Simulation summary

With CHGNet 0.3.0 (machine-learned potential), we obtain for Y₃GeN₃O₂ (space group Fmm2) (biaxially strained by +0.75% in the (001) plane) an energy relative to the unstrained cell of 0.831 meV/atom and a mean in-plane stress, positive in tension of 1.394 GPa.

Calculations on SrHfO3 (space group Imma) (+1.5% biaxial strain in the (001) plane) with PET-MAD-S 1.6 (machine-learned potential) yield an energy relative to the unstrained cell of 5.598 meV/atom and a mean in-plane stress, positive in tension of 4.301 GPa.

With PET-OMat-S+D3(BJ) (machine-learned potential), we obtain for Cd₂SSe (space group P3m1) (biaxially strained by -1% in the (0001) plane) an energy relative to the unstrained cell of 1.435 meV/atom and a mean in-plane stress, positive in tension of -0.865 GPa.

With PET-MAD-S 1.6 (machine-learned potential), we obtain for TiTaC₂ (space group R3m) (+2% biaxial strain parallel to (0001), zero out-of-plane strain) an energy relative to the unstrained cell of 14.54 meV/atom and a mean in-plane stress, positive in tension of 8.147 GPa.

With PBE+D3(BJ), we obtain for SnSiO₄ (space group Cmmm) (biaxially strained by -3% in the (001) plane) an energy relative to the unstrained cell of 24.14 meV/atom and a mean in-plane stress, positive in tension of -13.26 GPa.

With PBEsol+D3, we obtain for InGaTe2 (space group P-6m2) (+1.6% biaxial strain in the (0001) plane) an energy relative to the unstrained cell of 3.699 meV/atom and a mean in-plane stress, positive in tension of 1.036 GPa.

Calculations on Al₄PAs₃ (space group Pmm2) (biaxially strained by +2.25% in the (001) plane) with PET-MAD-S 1.6+D3(BJ) (machine-learned potential) yield an energy relative to the unstrained cell of 7.385 meV/atom and a mean in-plane stress, positive in tension of 2.349 GPa.

With r2SCAN meta-GGA, we obtain for Ba2AlTaO6 (space group P4/mmm) (+5.4% shear strain between [100] and [001]) an energy relative to the unstrained cell of 15.65 meV/atom and a shear stress of 7.221 GPa.

Calculations on PbSiN₂ (space group P3m1) (biaxially strained by -0.5% in the (0001) plane) with MACE-MPA-0+D3(BJ) (machine-learned potential) yield an energy relative to the unstrained cell of 0.638 meV/atom and a mean in-plane stress, positive in tension of -1.307 GPa.

Calculations on A7 Sb (biaxially strained by -1% in the (0001) plane) with GGA-PBE yield an energy relative to the unstrained cell of 1.753 meV/atom and a mean in-plane stress, positive in tension of -0.847 GPa.

Calculations on eta2-AlCu (space group C2/m) (+4.5% axial strain along [001] at fixed cross-section) with MACE-MPA-0 (machine-learned potential) yield an energy relative to the unstrained cell of 13.98 meV/atom and a uniaxial stress, positive in tension of 6.604 GPa.

Calculations on Ge₂Si (space group P3m1) (+4.5% biaxial strain parallel to (0001), zero out-of-plane strain) with GGA-PBEsol yield an energy relative to the unstrained cell of 48.42 meV/atom and a mean in-plane stress, positive in tension of 6.986 GPa.

With PET-OMat-S+D3(BJ) (machine-learned potential), we obtain for In2Ga3Sb5 (space group I-4m2) (+1.6% biaxial strain in the (001) plane) an energy relative to the unstrained cell of 2.779 meV/atom and a mean in-plane stress, positive in tension of 0.872 GPa.

Calculations on InS (space group C2/m) (+3% biaxial strain parallel to (010), zero out-of-plane strain) with DFT-LDA yield an energy relative to the unstrained cell of 14.99 meV/atom and a mean in-plane stress, positive in tension of 3.343 GPa.

With MEAM (force field), we obtain for L12 NiPt₃ (biaxially strained by -3.6% in the (110) plane) an energy relative to the unstrained cell of 39.43 meV/atom and a mean in-plane stress, positive in tension of -12.32 GPa.

Calculations on Hf₃Co₄Ni₂Si₆ (space group F222) (biaxially strained by -0.5% in the (001) plane) with SevenNet-0 (machine-learned potential) yield an energy relative to the unstrained cell of 0.534 meV/atom and a mean in-plane stress, positive in tension of -1.269 GPa.

Calculations on SiO₂ (space group Ima2) (biaxially strained by -1% in the (001) plane) with non-SCC DFTB (tight binding) yield an energy relative to the unstrained cell of 1.394 meV/atom and a mean in-plane stress, positive in tension of -1.334 GPa.

With PET-MAD-S 1.6 (machine-learned potential), we obtain for Sr2SnTiO6 (space group I4/m) (-0.5% biaxial strain in the (100) plane) an energy relative to the unstrained cell of 0.684 meV/atom and a mean in-plane stress, positive in tension of -1.755 GPa.

Calculations on rock-salt BaSe (space group Fm3̄m) (biaxially strained by +0.75% in the (001) plane) with PBE+D3(BJ) yield an energy relative to the unstrained cell of 1.238 meV/atom and a mean in-plane stress, positive in tension of 0.720 GPa.

Calculations on In₃GaAs₂Sb₂ (space group R3m) (+0.5% strain applied along the [112̄0] axis) with GGA-PBE yield an energy relative to the unstrained cell of 0.110 meV/atom and a uniaxial stress, positive in tension of 0.267 GPa.

With CHGNet 0.3.0 (machine-learned potential), we obtain for GdAuIn (space group P6̄2m) ([112̄0], [0001] shear strain component = +4.5%) an energy relative to the unstrained cell of 2.155 meV/atom and a shear stress of 0.639 GPa.

Calculations on LiSr₂InSb₂ (space group Pmn2₁) ([010], [001] shear strain component = +2.25%) with PET-MAD-S 1.6 (machine-learned potential) yield an energy relative to the unstrained cell of 0.776 meV/atom and a shear stress of 0.353 GPa.

With Stillinger-Weber (force field), we obtain for cubic ZnS (biaxially strained by -1% in the (001) plane) an energy relative to the unstrained cell of 1.154 meV/atom and a mean in-plane stress, positive in tension of -0.981 GPa.

With MACE-MPA-0 (machine-learned potential), we obtain for a sheet of GeBi2S2Te2 (+1.5% biaxial strain in its plane) an energy relative to the unstrained cell of 2.647 meV/atom and a mean in-plane stress, positive in tension of 1.262 N/m.

Calculations on Ge₉Si (space group I4̄m2) (biaxially strained by +1.2% in the (001) plane) with GGA-PBEsol yield an energy relative to the unstrained cell of 2.343 meV/atom and a mean in-plane stress, positive in tension of 1.488 GPa.

Calculations on WMoO₆ (space group P4cc) (-2.25% biaxial strain parallel to (001), zero out-of-plane strain) with PET-OMat-S (machine-learned potential) yield an energy relative to the unstrained cell of 7.860 meV/atom and a mean in-plane stress, positive in tension of -4.379 GPa.

Calculations on Mo₆SnS₈ Chevrel phase (biaxially strained by +0.8% in the (101̄0) plane) with SevenNet-0 (machine-learned potential) yield an energy relative to the unstrained cell of 0.752 meV/atom and a mean in-plane stress, positive in tension of 0.800 GPa.

Calculations on Ag₅CuSn₆ (space group P3̄m1) (biaxially strained by -0.5% in the (0001) plane) with vdW-DF-cx (remark: doubtful) yield an energy relative to the unstrained cell of 0.451 meV/atom.

Calculations on Fe₂Pt₃Ni₃ (space group Cmmm) (+1.5% strain applied along the [010] axis) with MACE-MPA-0 (machine-learned potential) yield an energy relative to the unstrained cell of 1.859 meV/atom and a uniaxial stress, positive in tension of 3.028 GPa.

Calculations on a two-dimensional crystal of ScGe₂SbS₅ (+1.5% in-plane biaxial strain) with MACE-MPA-0 (machine-learned potential) yield an energy relative to the unstrained cell of 2.787 meV/atom and a mean in-plane stress, positive in tension of 2.054 N/m.

With PET-MAD-S 1.6 (machine-learned potential), we obtain for Ta₂NbW₂C₅ (space group R3̄m) (biaxially strained by -1.5% in the (0001) plane) an energy relative to the unstrained cell of 6.346 meV/atom and a mean in-plane stress, positive in tension of -6.335 GPa.

With r2SCAN meta-GGA, we obtain for Li2SnF6 (space group P-31m) (-0.5% uniaxial strain along [11-20]) an energy relative to the unstrained cell of 0.072 meV/atom and a uniaxial stress, positive in tension of -0.454 GPa.